PBE0-D4//rev-vdW-DF2 run on solid V(C11H21Si2)2 (C11H21Si2 has SMILES C[Si](C)(C)c1cc[c-]([Si](C)(C)C)c1), molecular crystal in the C2/c structure, primitive cell of 2 formula units (remark: the same calculation in rev-vdW-DF2 missed its lab check on differences between like compounds; melting and decomposition are ignored; this method overstates metal-organics' vapor pressures, on average over tenfold) finished: log10 of the vapor pressure in Pa (25 °C) = -1.7, log10 of the vapor pressure in Pa (100 °C) = 2.4, log10 of the vapor pressure in Pa (150 °C) = 4.2, log10 of the vapor pressure in Pa (200 °C) = 5.7, sublimation temperature at a vapor pressure of 1 Torr = 368 K
r²SCAN with a full core hole run on amorphous oxide of In and Zn in the atomic ratio 5:1, O atom (of a hydroxyl; neighbours In at 2.23 Å (which has 5 O), In at 2.23 Å (5 O), In at 2.27 Å (6 O); H at 0.988 Å; 0.99 Å from the defect) at interstitial H (charge +1; as a hydroxyl; nearest metals In at 2.6 Å, In at 2.8 Å, In at 2.9 Å, In at 2.9 Å and In at 3.1 Å), broadened by 1 eV, energy scale aligned to the experimental peak of ZnO (remark: not checked against measurements; a learned potential made the glass) finished: peak cross-section of the O K-edge absorption (1st of 2 peaks) = 1.30 Mb, peak cross-section of the O K-edge absorption (2nd of 2 peaks) = 0.43 Mb
r²SCAN+rVV10 run on Cd single atom + V_S(top) in free-standing 1T-SnS2 monolayer, adsorption from the upper side, 47 sheet atoms per supercell finished: highest filled level relative to the vacuum (on the atom's side) = -5.39 eV, lowest empty level relative to the vacuum (on the atom's side) = -4.88 eV
r²SCAN+rVV10 run on unsupported (001) nanosheet comprising 6 cationic layers of antipolar Pbca-HfO2, indexed on a 10.0 × 5.2 × 5.0 Å cell, bare, doped with 2 N for O and 1 O vacancy per 52 Å² cell, dopants in the middle layers (remark: not checked against measurements; includes a rearrangement of a face) finished: solution energy (taking up NH3 and giving off H2O) = 3.290 eV per N, magnitude of the change on doping in the vacuum-level step = 2.30 eV